Calculated properties

Compound, Case, Method, Remark, Change in adsorption energy relative to the clean surface (positive = weaker binding) [eV]
ScBr3 adsorbed on Al/Sc-terminated Al3Sc(111) precovered with 8.6 CH3 per nm², 1.16 nm² cell, optB88-vdW//rev-vdW-DF2, "the same calculation in rev-vdW-DF2 missed its lab check on clean surfaces; the layer rearranges into a higher form than its reference, and a lower one may exist; it binds differently on the clean surface", 1.50
Co(CO)3(NO) adsorbed on Si-terminated CoSi2(111) precovered with 5.4 Co per nm², 1.12 nm² cell, RPBE//rev-vdW-DF2, the same calculation in rev-vdW-DF2 missed its lab check on clean surfaces; an adsorbed state may be short-lived; it may split as it lands; it binds differently on the clean surface, -1.45
Si3H8 adsorbed on Si-terminated MnP-structured RhSi(011) (b < a < c) precovered with 12.6 Si nm⁻², lateral cell area: 1.58 nm², rev-vdW-DF2, this method missed its lab check on clean surfaces; an adsorbed state may be short-lived; it may split as it lands; the search may have missed a lower arrangement of the layer; it binds differently on the clean surface, 0.53
WOCl4 adsorbed on Si-terminated tetragonal WSi2(112) precovered with 6.4 Cl per nm², 1.24 nm² cell, RPBE//rev-vdW-DF2, the same calculation in rev-vdW-DF2 missed its lab check on clean surfaces; the surface itself rearranges; an adsorbed state may be short-lived; the layer has a lower arrangement that the search missed; may include a further rebuilding of the surface; the clean surface was searched harder than the layer; it binds differently on the clean surface, 1.53
AlH3(N(CH3)3) adsorbed on Ru(0001) precovered with 2.5 acac per nm², "1.59 nm² cell, acac: acetylacetonate", rev-vdW-DF2, this method missed its lab check on clean surfaces; it may split as it lands; the clean surface's cell may differ in width, 0.92
Co(iPr-dad)2 adsorbed on Co/Si-terminated CoSi(100) precovered with 10.2 H per nm², "1.56 nm² cell, iPr-dad: 1,4-diisopropyl-1,4-diazabutadiene", optB88-vdW//rev-vdW-DF2, the same calculation in rev-vdW-DF2 missed its lab check on clean surfaces; it binds differently on the clean surface, 0.69
"MoO2I2* on C2H5-precovered Mo(110), 3.6 C2H5 nm⁻²", lateral cell area: 1.12 nm², rev-vdW-DF2, this method missed its lab check on clean surfaces; it may split as it lands, 1.17
SiH3SiHSiH3 on Si-terminated C54 TiSi2(111) with preadsorbed CH3 (10.3 nm⁻²), lateral cell area: 1.36 nm², r²SCAN+rVV10//rev-vdW-DF2, the same calculation in rev-vdW-DF2 missed its lab check on clean surfaces; the surface itself rearranges; the layer has a lower arrangement that the search missed; may include a further rebuilding of the surface; it binds differently on the clean surface, 1.75
CH2CH2I adsorbed on Ir(111) precovered with 1.9 (Cp) per nm², 1.61 nm² cell, rev-vdW-DF2, this method missed its lab check on clean surfaces; the layer has a lower arrangement that the search missed; the clean surface's cell may differ in width, 0.24
adsorbed H2 on the Ni-terminated δ-phase Ni2Si(100) slab (lattice parameters b < a < c) with a preadsorbed Si coverage of 13.4 nm⁻², lateral cell area: 1.05 nm², r²SCAN+rVV10//rev-vdW-DF2, the same calculation in rev-vdW-DF2 missed its lab check on clean surfaces; it binds differently on the clean surface, 0.65
CH3CHOH adsorbed on Rh(111) precovered with 2.5 Me-amd per nm², "1.57 nm² cell, Me-amd: N,N'-dimethylacetamidinate", RPBE//rev-vdW-DF2, the same calculation in rev-vdW-DF2 missed its lab check on clean surfaces; the clean surface's cell may differ in width, 0.56
TiBr4 adsorbed on Al-terminated γ-TiAl(110) precovered with 7.3 Br per nm², 1.37 nm² cell, rev-vdW-DF2, this method missed its lab check on clean surfaces; the surface itself rearranges; an adsorbed state may be short-lived; the layer has a lower arrangement that the search missed; may include a further rebuilding of the surface; it binds differently on the clean surface, 1.82
atomic H adsorbed on Al/Ni-terminated NiAl(110) precovered with 3.0 Me-amd per nm², "1.64 nm² cell, Me-amd: N,N'-dimethylacetamidinate", rev-vdW-DF2, this method missed its lab check on clean surfaces; the clean surface's cell may differ in width, -0.12
Al(CH3)2Cl adsorbed on Al/Co-terminated CoAl(110) precovered with 3.3 CH2CHCH2 per nm², 0.91 nm² cell, r²SCAN+rVV10//rev-vdW-DF2, the same calculation in rev-vdW-DF2 missed its lab check on clean surfaces; an adsorbed state may be short-lived; it may split as it lands; the slab's lower magnetic state isn't used, -0.11
Cu(P(CH3)3) adsorbed on Al-terminated θ-CuAl2(001) precovered with 10.9 Al per nm², lateral cell area: 1.83 nm², r²SCAN+rVV10//rev-vdW-DF2, the same calculation in rev-vdW-DF2 missed its lab check on clean surfaces; the clean surface's cell may differ in width, -0.68
atomic I adsorbed on Si-terminated tetragonal MoSi2(112) precovered with 3.6 (Cp) per nm², 1.65 nm² cell, optB88-vdW//rev-vdW-DF2, the same calculation in rev-vdW-DF2 missed its lab check on clean surfaces; the search may have missed a lower arrangement of the layer; the clean surface's cell may differ in width, 0.56